{"formula": "Pd2Cu3In3", "sg": "No. 189", "case": "in the unit cell of Pd2Au3In3", "xc": "r²SCAN", "lowest zone-centre optic mode frequency (negative when imaginary) [cm^-1]": 48.62}